{"formula": "B1 Y1(0001) slab", "sg": "R-3m", "xc": "RPBE", "adsorption energy of OH by RPBE [eV]": -2.33}